Calculated properties

orthorhombic RbAu(OH)4 (Amm2); r²SCAN; enthalpy of formation: -1.02 eV per atom
NaLaSe2 (I41/amd); r2SCAN+rVV10; enthalpy of formation: -2.01 eV per atom
orthorhombic ordered GaSb0.125As0.875 (Pmn21); r²SCAN; enthalpy of formation: -0.40 eV per atom
tetragonal Mo4CdPbB4 (I-42m); r²SCAN; enthalpy of formation: -0.32 eV per atom